DFT results

We ran DFT (r2SCAN) on Li₂RuTeO₆ in Pnn2, orthorhombic and found that its site moments (Ru) is 1.13 μB.

We ran r2SCAN+rVV10 on francium europium chloride (FrEuCl₃) in P4/mbm, tetragonal and found that its site moments (Eu) is 6.85 μB.

We ran DFT (r2SCAN) on intermetallic Fe₃CoRh₁₂ in P4/mmm, tetragonal and found that its site moments (Co) is 2.31 μB.

We ran DFT (r2SCAN) on barium iron iridium oxide (Ba₂FeIr₃O₁₂) in R3̄m, rhombohedral and found that its site moments (Fe) is -2.50 μB and its site moments (Ir) is 0.52 μB.